| formula | symmetry | case | theory | result |
|---|---|---|---|---|
| TiSn | I4/mmm, tetragonal | - | GGA-PBEsol | product of resistivity and electron mean free path in the ab plane 9.081 10⁻¹⁶ Ω m²; out-of-plane (c-axis) ρλ product 44.50 10⁻¹⁶ Ω m² |
| Ir (iridium) | R-3m, rhombohedral | - | r²SCAN | product of resistivity and electron mean free path in the ab plane 4.311 10⁻¹⁶ Ω m²; out-of-plane (c-axis) ρλ product 5.576 10⁻¹⁶ Ω m² |
| VNi2Zn | P4/mmm | - | r²SCAN | product of resistivity and electron mean free path in the ab plane 9.071 10⁻¹⁶ Ω m²; out-of-plane (c-axis) ρλ product 8.821 10⁻¹⁶ Ω m² |
| CaAgIn2 | R3m, rhombohedral | - | r²SCAN | product of resistivity and electron mean free path in the ab plane 15.44 10⁻¹⁶ Ω m²; out-of-plane (c-axis) ρλ product 18.18 10⁻¹⁶ Ω m² |
| BeAu2 | I4/mmm | - | GGA-PBEsol | product of resistivity and electron mean free path in the ab plane 8.615 10⁻¹⁶ Ω m²; out-of-plane (c-axis) ρλ product 8.389 10⁻¹⁶ Ω m² |
| Sr2PdZnN | P4/mmm, tetragonal | - | GGA-PBEsol | product of resistivity and electron mean free path in the ab plane 23.09 10⁻¹⁶ Ω m²; out-of-plane (c-axis) ρλ product 14.13 10⁻¹⁶ Ω m²; Voigt-Reuss-Hill Poisson ratio ν_VRH 0.260; isotropic aggregate V_P 4.310 km s⁻¹; polycrystalline transverse sound velocity 2.454 km s⁻¹; Debye temperature from elastic wave velocities 295.1 K |
| ScRh2Ag | P4/mmm, tetragonal | - | r²SCAN | product of resistivity and electron mean free path in the ab plane 6.742 10⁻¹⁶ Ω m²; out-of-plane (c-axis) ρλ product 10.05 10⁻¹⁶ Ω m² |
| SrCu2Zn | R-3m, rhombohedral | - | r²SCAN | product of resistivity and electron mean free path in the ab plane 9.016 10⁻¹⁶ Ω m²; out-of-plane (c-axis) ρλ product 24.55 10⁻¹⁶ Ω m² |
| HfPtAuCu | I-4m2, tetragonal | - | r²SCAN | product of resistivity and electron mean free path in the ab plane 19.93 10⁻¹⁶ Ω m²; out-of-plane (c-axis) ρλ product 46.36 10⁻¹⁶ Ω m² |
| Ga2C | P-3m1, trigonal | same cell size and shape as Al2C | r²SCAN | product of resistivity and electron mean free path in the ab plane 12.63 10⁻¹⁶ Ω m²; out-of-plane (c-axis) ρλ product 14.15 10⁻¹⁶ Ω m² |
| RhPdZnAl | P4mm, tetragonal | same cell size and shape as RhPdZnGa | r²SCAN | product of resistivity and electron mean free path in the ab plane 11.96 10⁻¹⁶ Ω m²; out-of-plane (c-axis) ρλ product 21.54 10⁻¹⁶ Ω m² |
| Al2Ni3In | R-3m, rhombohedral | - | GGA-PBEsol | product of resistivity and electron mean free path in the ab plane 26.57 10⁻¹⁶ Ω m²; out-of-plane (c-axis) ρλ product 7.900 10⁻¹⁶ Ω m²; Voigt-Reuss-Hill Poisson ratio ν_VRH 0.319; isotropic aggregate V_P 5.627 km s⁻¹; polycrystalline transverse sound velocity 2.902 km s⁻¹; Debye temperature from elastic wave velocities 402.8 K |